Within GGA-PBEsol, Tl2RbAsF6 (#225) is found to have a strong-absorption edge at α = 10 × 10⁴ cm⁻¹ of 4.999 eV, a reflectivity R(λ = 589 nm) of 9.993 %, a refractive index at 589 nm of 1.924, an extinction coefficient at 589 nm of 0.000, a refractive index at 193 nm of 1.800 and an extinction coefficient at 193 nm of 1.123.